First-principles data

DFT (PBEsol) gives B2NP (space group P-4m2) (biaxial ε∥ = +2.4%, (001) plane) a volume per atom of 8.9 A^3/atom.
DFT (r2SCAN) predicts that Mg2Rh2P (space group P4/mbm) has a heat of formation of -0.66 eV per atom.
DFT (PBEsol) predicts that BaO2Sn (space group Pmmn) has a heat of formation of -1.97 eV per atom.
PET-OMat-S (machine-learned potential) gives AsGa3InSb3 (space group P3m1) a volume per atom of 30.1 A^3/atom.
GFN1-xTB (tight binding) predicts that Mo2NbSe8W (space group Pmm2) (remark: without LO-TO splitting) has a highest-frequency Γ mode without LO–TO splitting of 297 1/cm.
DFT (PBEsol) gives VMoSi4 (space group C2/m) an isotropic aggregate VP of 8.651 km s⁻¹, a polycrystalline shear wave velocity of 5.378 km s⁻¹ and a Debye temperature (elastic) of 752.5 K.
vdW-DF3-opt2 predicts that Co2HfSi2 (space group I4/mmm) has a DOS within ~0.2 eV of EF of 0.538 states/eV per atom.
PET-OMAD-S (machine-learned potential) gives BaO8Ta2Ti (space group P-3m1) an elastic tensor component C44 of 20.38 GPa, a νH of 0.330, an isotropic aggregate VP of 4.318 km s⁻¹, a polycrystalline shear wave velocity of 2.173 km s⁻¹ and a Debye temperature (elastic) of 283.1 K.
DFT (r2SCAN) predicts that OTiY (space group P4/nmm) has a heat of formation of -2.06 eV per atom.
PET-OMat-S (machine-learned potential) predicts that Rb2TeBr4 (space group I4/mmm) has a modulus of rigidity (Hill average) of 3.88 GPa, a Young's modulus (Voigt–Reuss–Hill average) of 9.99 GPa, an elastic tensor component C11 of 15.82 GPa, an elastic tensor component C12 of 4.32 GPa, an elastic tensor component C13 of 4.15 GPa and an elastic tensor component C33 of 14.15 GPa.
SevenNet-0 (machine-learned potential) predicts that Ba2O4Sc (space group I4/mmm) has an elastic tensor component C44 of 25.32 GPa, a νH of 0.312, an isotropic aggregate VP of 5.035 km s⁻¹, a polycrystalline shear wave velocity of 2.632 km s⁻¹ and a Debye temperature (elastic) of 340.5 K.
DFT (r2SCAN) gives CoRh4Al5 (space group P4/m) a phonon contribution to the basal-plane electrical resistivity at room temperature of 5.605 μΩ cm, an e-ph resistivity at room temperature (I ∥ c) of 5.425 μΩ cm, a λe-ph of 0.100 and an electronic mean free path at room temperature of 52.14 nm.
HLE16 predicts that F6He2MgTi (space group Fm-3m) has an average electronic part of the relative permittivity of 2.074, a static refractive index n(0) averaged over directions of 1.440 and a birefringence (ne − no) of 0.000.
DFT (r2SCAN) predicts that ScInO3 (space group R-3) has a unit cell dimension a of 5.418 Å, a unit cell dimension c of 14.41 Å, a theoretical density of 5.651 g/cm^3 and a mean nearest-neighbour (NN) spacing of 2.078 Å.
PBEsol+D3(BJ) gives BrCa2H2I (space group P4mm) (remark: doubtful: it relaxed to a cell whose proportions differ from the given one's by over 8%) an electron effective mass m* of 0.49 m0.
DFT (LDA) predicts that HfMoRhZr (space group P4mm) has a DOS within ~0.2 eV of EF of 0.817 states/eV per atom and a mean magnitude of the group velocity on the Fermi surface of 3.389 10⁵ m/s.